When a surface N atom (bonded to 2 Si, and to Si of the adsorbate; 0.2 Å below the adsorbate-free surface's top heavy atom) beside reacted SiH4 (split into SiH3 (on N and Si) and H (on Si)) on pristine (0001) facet of β-phase Si₃N₄ (coverage 0.67 per nm²) is calculated with r2SCAN ΔSCF on r2SCAN+rVV10 geometries (remark: its lab check passed, but had no case like this; the surface is metastable, as it has a lower form; other products may be lower), the core-level N 1s binding energy (from the vacuum level of the adsorbate-free surface, calibrated to one measured line) is 403.61 eV, the core-level N 1s binding-energy shift (relative to the substrate's own line) is 0.97 eV, the initial-state part of the N 1s shift (relative to the substrate's own line) is 0.83 eV and the final-state (screening) part of the N 1s shift (relative to the substrate's own line) is 0.14 eV.
When an N atom (in C4H13MoN2; bonded to 2 C and Mo; N-C 1.45 to 1.46 Å, N-Mo 1.89 Å) of the adsorbed product of the step O-Mo(NMe2)3* → O-MoH(NMe2)2* + MeN=CH2 (earlier: Mo(NMe2)4 binds at O-H and loses NMe2 as HNMe2) on (101) surface of α-cristobalite SiO₂ with a single-silanol density of 4.9 nm⁻² (coverage 0.61 per nm²) is calculated with PBEsol ΔSCF on r2SCAN+rVV10 geometries (remark: its lab check passed, but had no case like this; not fully relaxed in its magnetic state; the product may have lower forms), the core-level N 1s binding energy (from the vacuum level of the adsorbate-free surface, calibrated to one measured line) is 404.74 eV.
When an N atom (bonded to 2 C, and to Ru of the surface) of intact adsorbed pyridine on O-precovered Ru(0001) (0.25 ML, hcp sites, 2×2) (coverage 0.99 per nm²) is calculated with PBEsol ΔSCF on r2SCAN+rVV10 geometries (remark: its lab check passed, but had no case like this), the core-level N 1s binding energy (from the Fermi level, calibrated to one measured line) is 399.31 eV.
When an N atom (in C7H18NSi, which has no bond to the surface; bonded to H, 2 C and Si; donating an H bond to O) of reacted trimethyl(pyrrolidino)silane (turned into C7H18NSi (with H from the slab, with no bond to the surface)) on fully oxygen-covered TiN(111), with the O adatoms extending the N sublattice and a third of them carrying H (coverage 1.08 per nm²) is calculated with RPBE ΔSCF on r2SCAN+rVV10 geometries (remark: its lab check passed, but had no case like this; an idealized termination; other products may be lower; the hole is probably overscreened in this small cell; a charge-transfer final state, so the main line may lie higher), the core-level N 1s binding energy (from the Fermi level, calibrated to one measured line) is 401.74 eV and the core-level N 1s binding-energy shift (relative to the substrate's own line) is 4.52 eV.